First-principles data

Formula  Symmetry  Case  Method  Remark  Result
akimotoite (MgO3Si)  -  (0001) slab, d_slab = 13.7 Å  DFT (r2SCAN)  -  ionization potential 5.20 eV
Al3Ni2  -  (0001) surface slab, ca. 10 Å thick  DFT (PBE)  -  work function 4.05 eV
Ir2P  Fm-3m  -  PET-OMAD-S (machine-learned potential)  -  energy of formation -0.45 eV per atom
(110) NbSi4Ti surface  F222  d_slab = 8.3 Å  DFT (PBE)  -  work function 4.19 eV
Al6AsP2Sb3  Pmm2  neutral P vacancy (site 2 of 2), supercell of 48 atoms  PW91  doubtful  net spin moment of the cell 0.334 μB; largest spin moment on one atom 0.027 μB
WMoTe2Se2  -  sheet  DFT (r2SCAN)  -  energy of mixing from WMoTe4 and WMoSe4 as such sheets -40.19 meV/atom
TiP-type AsZr  P6_3/mmc  neutral B interstitial defect, supercell of 32 atoms  r2SCAN+D3(BJ)+SOC  -  density of states within about 0.4 eV of the Fermi level 0.417 states/eV per atom
GaInSb2Se4Te2  Cm  -  PBE+D3(BJ)  -  mean distance from Ga to its 6 nearest neighbours 2.837 Å; mean distance from In to its 6 nearest neighbours 2.843 Å
Bi2GeTe4  R-3m  neutral Bi-on-Te antisite defect (3-fold site), relative to the pure elements, supercell of 28 atoms  DFT (LDA)  doubtful: it includes the strain energy of another functional's geometry  defect formation energy 0.70 eV
Ga2Li6Zn  C2/m  -  PET-OMat-S (machine-learned potential)  -  bulk modulus 26 GPa
(10-11) NiPd surface  R-3m  d_slab = 4.6 Å  DFT (r2SCAN)  -  work function 4.86 eV
Al3As2P  I-4m2  -  HSE06@PBE  -  theoretical widest gap near the Fermi level 2.108 eV; theoretical gap between filled and empty levels 2.108 eV